Simulation summary

Calculations on intermetallic HfPdAu2 (No. 59) with DFT (PBEsol) yield a lowest optical phonon at the zone centre (negative if imaginary) of 63.19 cm⁻¹.

Calculations on the V_Zr^{0} defect (4-fold site) in Zr4SiC2 (No. 11) (supercell size: 28 atoms) with HSE06 hybrid DFT yield a density of states within about 0.4 eV of the Fermi level of 0.405 states/eV per atom.

With DFT (PBEsol), we obtain for the (100) surface plane of magnesium zinc selenide MgZn2Se3 (No. 119) (d_slab = 8.1 Å) an electron affinity of 3.80 eV.

With HSE06 hybrid DFT, we obtain for intermetallic Y5RuIr4 (No. 123) a calculated band gap of 0.00 eV.

Calculations on 2H delafossite AgAlO2(10-10) (d_slab = 5.0 Å) with SG4 yield an electron affinity of 3.74 eV.

With r2SCAN+D3(BJ), we obtain for the S_I defect in NbSe2IBr (No. 2) (on 1 of 6 sublattice sites) a lattice constant a of 6.799 Å, a lattice constant b of 6.853 Å, a lattice constant c of 7.648 Å, a mean distance from the doped site to its 2 nearest neighbours of 2.494 Å and a change in volume per atom of -1.476 %.

Calculations on HCoO2 (No. 166) with HSE06 hybrid DFT (remark: doubtful: it includes the strain energy of another functional's geometry) yield an energy of formation of -1.28 eV per atom.

Calculations on the As_Ge defect (site 1 of 2) in SnGe2Si13 (No. 111) (on 1 of 4 sublattice sites) with DFT (PBEsol) yield a calculated gap between filled and empty levels of 0.000 eV.

With PBE0, we obtain for the barium strontium tin oxide BaSr3Sn2O8 (No. 8) a calculated band gap of 5.20 eV.

With r2SCAN meta-GGA, we obtain for the Ag_Cu^{0} defect (next to 6 Ag and 5 Cu) in intermetallic Ag3Cu4 (No. 1) (supercell size: 35 atoms) a mean outward shift of the defect site's first shell of neighbours of 0.061 Å and a largest shift of a host atom of 0.101 Å.

With PBEsol+U, we obtain for the (10-10) surface plane of manganese selenide MnSe (No. 186) (d_slab = 14.3 Å) (remark: not the ground state) a largest spin moment on one atom of 4.596 μB.

Calculations on intermetallic FePtCuNi2 (No. 6) with MACE-MPA-0 (machine-learned potential) yield a transverse speed of sound in a polycrystal of 2.533 km/s and an elastic Debye temperature of 362.5 K.

With WC, we obtain for Rb2Al2Se3S (P1) a volume of 30.6 Å³ per atom.

Calculations on the (110) surface of Zr3TiRh4 (P4/mmm) (6.6 Å film) with PET-OMAD-S (machine-learned potential) yield a surface energy of 1.65 J/m².

Calculations on the Sb_Pd^{0} defect (site 1 of 4) in niobium palladium antimonide Nb2Pd9Sb (No. 123) (supercell size: 24 atoms) with r2SCAN meta-GGA yield a mean outward shift of the defect site's first shell of neighbours of 0.024 Å and a largest shift of a host atom of 0.042 Å.

With r2SCAN meta-GGA, we obtain for the As_Si defect (site 4 of 7) in tin silicide SnSi7 (No. 25) (on 1 of 28 sublattice sites) a lattice constant a of 3.957 Å, a lattice constant b of 12.96 Å, a lattice constant c of 6.802 Å, a mean distance from the doped site to its 4 nearest neighbours of 2.467 Å and a change in volume per atom of 0.470 %.

Calculations on the Mn_Ti defect (3-fold site) in hafnium titanium nitride Hf2Ti3N4 (No. 164) (on 1 of 12 sublattice sites) with HSE06 hybrid DFT yield a substitution energy of 1.76 eV.

Calculations on a neutral Te-on-Ag antisite in AgAlSiTe4 (I-4) (35-atom cell, from the pure elements) with HSE06 hybrid DFT (remark: doubtful: it includes the strain energy of another functional's geometry) yield a defect formation energy of 2.26 eV.

With r2SCAN+rVV10, we obtain for NiTi (Pnma) a density of states within about 0.2 eV of the Fermi level of 0.744 states/eV per atom.

With HISS, we obtain for the Pb_Nb defect (site 2 of 2) in tantalum niobium vanadium nitride Ta2Nb3VN6 (No. 187) (on 1 of 12 sublattice sites) a density of states within about 0.4 eV of the Fermi level of 0.202 states/eV per atom.

With SevenNet-0 (machine-learned potential), we obtain for intermetallic V2MoMn (No. 216) (remark: without LO-TO splitting) a top optical phonon of 174 cm⁻¹.

With HSEsol, we obtain for intermetallic La5Ag3(110) (No. 123) (d_slab = 5.3 Å) a calculated band gap of 0.00 eV.

Calculations on the V_Ca^{0} defect in intermetallic CaMg2Rh (No. 63) (relative to the pure elements, supercell of 32 atoms) with r2SCAN meta-GGA (remark: doubtful) yield a defect formation energy of 2.58 eV.

With HSE06 hybrid DFT, we obtain for intermetallic MgCe2Ni2 (No. 127) a calculated band gap of 0.00 eV.